First-principles data

Cu2SiTe3 [Cc] by PBE => density 5.57 g/cm³, energy above competing phases 17 meV/atom, cohesive energy 3.21 eV/atom; vs expt.: Cu2SiTe3 (phase not stated): density = 5.47 g/cm³
SrEuNi4P4 [P4/mmm] by r2SCAN => density 6.30 g/cm³, energy above competing phases 2 meV/atom, cohesive energy 4.53 eV/atom, states at Fermi level 0.60 per eV per atom